Formula & Theory & Remark & Total dielectric constant (electronic + ionic) \\
\hline
amorphous Ti63Hf37 oxide & r2SCAN meta-GGA & a learned potential made the glass & 24.501 \\
a-Al$_{2}$O$_{3}$–SiO$_{2}$ (62.6 mol% Al$_{2}$O$_{3}$, 37.4 mol% SiO$_{2}$) & r2SCAN meta-GGA & a learned potential made the glass & 7.321 \\
amorphous Si76Ca24 oxide & r2SCAN meta-GGA & a learned potential made the glass & 5.891 \\
amorphous Hf60Al40 oxide & r2SCAN meta-GGA & a learned potential made the glass & 17.357 \\